Simulation summary

## low-density a-InGaZnO₄ (ρ = 5.24 g/cm³), Zn atom (bonded to 4 O at 1.90 to 2.14 Å), non-defective cell, melt-quench realization 6
r²SCAN results
remark: such values missed their lab check; a learned potential made the glass
quadrupole coupling C_Q of ⁶⁷Zn: 30.8 MHz
field-gradient asymmetry η: 0.30